With MACE-MPA-0 (machine-learned potential), we obtain for a Mg3Au2Ag2(11-20) slab in R-3m (9.2-Å-thick slab) a specific surface energy of 0.75 J/m2.
Calculations on the (010) surface of CdSnO3 in P21/m (9.8 Å film) with DFT (PBEsol) yield a specific surface energy of 1.11 J/m2.
With r2SCAN meta-GGA, we obtain for a NbIrB3(001) slab in Cmcm (9.5-Å-thick slab) a specific surface energy of 2.49 J/m2.
Calculations on a Ta6WMo5(001) slab in Immm (20.3-Å-thick slab) with r2SCAN meta-GGA yield a specific surface energy of 2.87 J/m2.
Calculations on an InAl4N5(100) slab in I-4 (14.2-Å-thick slab) with DFT-LDA (remark: doubtful: it includes the strain energy of another functional's geometry) yield a specific surface energy of 3.70 J/m2.
Calculations on an AgIn5(110) slab in P4/mmm (6.9-Å-thick slab) with DFT (PBEsol) yield a specific surface energy of 0.51 J/m2.
With DFT (PBEsol), we obtain for the (11-20) surface of RuRh3Co2 in P3m1 (7.9 Å film) a specific surface energy of 2.94 J/m2.
Calculations on a Sn2HgBi2(001) slab in P-1 (11.5-Å-thick slab) with MACE-MPA-0 (machine-learned potential) yield a specific surface energy of 0.32 J/m2.